DFT results

Formula & Space group & System & Functional & Remark & E$_{f}$ [eV] \\
\hline
InSbSe$_{3}$ & - & neutral v$_{Sb}$ in a sheet, 35-atom cell, from the pure elements & PBEsol & - & 2.02 \\
Au$_{2}$In$_{3}$Sn & P-4m2 & neutral v$_{In}$ (site 3 of 3), 24-atom cell, from the pure elements & HSE06 & doubtful: it includes the strain energy of another functional's geometry & 0.85 \\
Ti$_{2}$V$_{3}$Fe & R-3m & neutral Ti$_{V}$, 24-atom cell, from the pure elements & r²SCAN & - & 0.51 \\
CsKZnSn & Ama2 & neutral v$_{Zn}$, 32-atom cell, from the pure elements & r²SCAN & - & 0.89 \\
MgZn$_{2}$O$_{3}$ & I-4m2 & neutral H$_{i}$, 30-atom cell, from the pure elements & PBEsol & - & 1.22 \\
Y8Si5As & I-4 & neutral Y vacancy (site 1 of 2), 28-atom cell, from the pure elements & r2SCAN+rVV10 & - & 2.96 \\
Sr$_{2}$Cu & C2/m & neutral O$_{i}$, 36-atom cell, Cu-rich & HSE06 & doubtful: it includes the strain energy of another functional's geometry & -4.92 \\
ordered ZnS$_{0.75}$Te$_{0.25}$ & R3m & neutral v$_{Zn}$ (site 4 of 4), 32-atom cell, from the pure elements & SCAN+rVV10 & doubtful: it includes the strain energy of another functional's geometry & 3.18 \\
NbWMo2Se8 & Imm2 & neutral W-on-Se antisite (site 2 of 4), 24-atom cell, from the pure elements & optB88-vdW & doubtful: it includes the strain energy of another functional's geometry & 4.93 \\
Sc$_{6}$Ir$_{5}$Pt & Cmmm & neutral Sc$_{Ir}$ (site 1 of 3), 36-atom cell, from the pure elements & r²SCAN & - & 2.79 \\
BiGaSnTe & R3m & neutral Ga$_{Bi}$, 28-atom cell, from the pure elements & r2SCAN+rVV10 & doubtful: it includes the strain energy of another functional's geometry & 0.64 \\
Mg$_{3}$Zn$_{4}$S$_{7}$ & Cm & neutral F$_{i}$, 42-atom cell, from the pure elements & PBEsol & - & -2.17 \\
K$_{3}$Au$_{3}$As$_{2}$ & R-3m & neutral K$_{Au}$, 32-atom cell, from the pure elements & r²SCAN & - & 1.04 \\
Ca$_{2}$PtAuN & P4/mmm & neutral v$_{N}$, 30-atom cell, from the pure elements & PET-MAD-S 1.6 (machine-learned potential) & - & 0.83 \\
KNaHgTe$_{2}$ & I-4m2 & neutral v$_{K}$, 25-atom cell, from the pure elements & r2SCAN+D4 & - & 3.14 \\
Ca$_{3}$LaAu$_{4}$ & Im-3m & neutral Ca$_{i}$, 32-atom cell, from the pure elements & r2SCAN-L & doubtful: it includes the strain energy of another functional's geometry & 2.93 \\